Calculated properties

Te on a lattice site adjacent to C on a lattice site (Te_Si–C_Si) in diamond cubic elemental silicon (charge +1, spin 1/2, about C3v symmetry, nucleus: Te with 3 Si at 2.58 Å, part of the defect, 2.97 Å from the atom with the most spin) was studied in HSE06 hybrid DFT (remark: sensitive to the k-mesh; rough, as it's sensitive to the k-mesh; the isotropic part lacks core polarization; in a test radical the isotropic part was over 25% off the all-electron value), where its smallest-magnitude principal value of the ¹²⁵Te hyperfine tensor equals -1414 MHz, its ¹²⁵Te hyperfine coupling, principal component of middle absolute value equals -1414 MHz and its tellurium-125 hyperfine principal value, largest by magnitude equals -1557 MHz.